When F₂ precursor or reactant on an unpassivated β-Si₃N₄(0001) surface (coverage 0.67 per nm², reacted: split into 2 × F (on Si), 1 F-F bond opened) is calculated with r2SCAN+rVV10 (remark: the surface is metastable, as it has a lower form), the Bader net charge of the original adsorbate is -1.73 e, the E_vac(after adsorption) − E_vac(before adsorption) is 0.36 eV and the absolute Hirshfeld spin moment of the adsorbate is 0.00 μ_B.